{"compound": "monoclinic In₃GaTeS₃", "space_group": "Pm, No. 6", "system": "+1% biaxial strain in the (001) plane", "method": "HSE06", "calculated band gap [eV]": 1.87}
{"compound": "tetragonal Hf₆Ga₂C", "space_group": "P4/mmm, No. 123", "system": "on the lattice of Ti6Ga2C", "method": "r2SCAN", "calculated band gap [eV]": 0.00}